Simulation summary

A two-dimensional crystal of rhombohedral ordered AlSe0.5S0.5 [R3m] (2 layers) was studied in PBE+D3(BJ) (remark: doubtful), where its CBM depth below vacuum equals 4.14 eV.

SnPbTe2 [R-3m] was studied in r2SCAN+rVV10, where its calculated widest DOS gap near the Fermi level EF equals 0.520 eV and its calculated energy of the lowest unoccupied state relative to the highest occupied state equals 0.520 eV.

cubic ordered In0.25Ga0.75As [P-43m] was studied in r2SCAN+D3(BJ), where its calculated widest DOS gap near the Fermi level EF equals 0.546 eV and its calculated energy of the lowest unoccupied state relative to the highest occupied state equals 0.546 eV. When In0.25Ga0.75As (alloy, F-43m) is measured, the band gap is 1.18 eV (film, strained on GaAs, optical measurement).

Within DFT (PBEsol), monoclinic GaBAl6N8 [Pm] is found to have a Ga–neighbour distance averaged over the 4 closest atoms of 1.923 Å and a B–neighbour distance averaged over the 4 closest atoms of 1.706 Å.